Crystal, Symmetry, Case, Functional, Remark, Specific surface energy [J/m²]
CaY2Ru(110), "P4/mmm, tetragonal", 4.8 Å film, HISS, doubtful: it includes the strain energy of another functional's geometry, 0.98